DFT results

compound, space group, functional, electron effective mass m* [m_e]
orthorhombic lead aluminate (PbAl2O4), Ama2, r2SCAN meta-GGA, 1.03
orthorhombic TlSbF8, Cmmm, r2SCAN meta-GGA, 0.78
orthorhombic bismuth chloride (BiCl3), Cmcm, r²SCAN+rVV10, 0.56
rhombohedral ScTlF6, R-3, r²SCAN+rVV10, 0.91
orthorhombic SnInNaO4, Pnma, r²SCAN+rVV10, 0.28
Bi(IO3)2Cl, C2, r2SCAN meta-GGA, 1.18
monoclinic InScF6, P2/c, r²SCAN+rVV10, 0.68
PbAsO3Br, R-3, r2SCAN meta-GGA, 0.51
monoclinic SnZrO4, P2/c, r²SCAN+rVV10, 0.89
orthorhombic SbO5As, Pnma, r²SCAN+rVV10, 0.34
rhombohedral BiAlO3, R3c, r²SCAN+D4, 0.39
orthorhombic gallium oxychloride (GaOCl), Pca21, r²SCAN+rVV10, 0.46